Cr2Mo2V5 (space group No. 2); r2SCAN; E_f 0.00 eV per atom
SrTl2P2O6 (space group No. 12); r2SCAN; E_f -2.24 eV per atom
Cd5B3O9Cl (space group No. 8); r2SCAN; E_f -1.87 eV per atom
SnY6Ge2Te3 (space group No. 12); r2SCAN+rVV10; E_f -1.38 eV per atom
CuRh2V (space group No. 59); r2SCAN; E_f -0.33 eV per atom
Ra2PaAs3 (space group C2/m); r2SCAN+rVV10; E_f -1.24 eV per atom
AgPtSr4 (space group No. 123); r2SCAN; E_f -0.40 eV per atom
Ir2Hf2Mg (space group No. 127); r2SCAN; E_f -0.79 eV per atom
Ni4B2S6O25 (space group No. 147); r2SCAN+U; E_f -1.65 eV per atom
NiLiRb5Si2O8 (space group No. 15); r2SCAN+U; E_f -2.28 eV per atom
MgNa2Se2 (space group No. 72); r2SCAN+rVV10; E_f -1.33 eV per atom
IrSr2P (space group No. 38); r2SCAN+rVV10; E_f -0.80 eV per atom